Simulation summary

HSE06 predicts that an O vacancy with added H near the interface of SiO2 on the polar faces of GaN (a-SiO₂/GaN(0001) Ga-face, interface 1, 0.7 Å into the a-SiO₂) (remark: one site in one model; includes a wider rearrangement of the stack; not checked against measurements) has a binding energy (positive if bound) relative to interstitial H 3.9 Å into the amorphous SiO2 (Fermi level at the CBM of GaN) of 1.26 eV.